Within DFT (PBE), PbMg₃S₄ (Pm3̄m, no. 221) (remark: doubtful: it includes the strain energy of another functional's geometry) is found to have a formation energy referenced to the Fm3̄m phases of PbS and MgS of 156.7 meV atom⁻¹.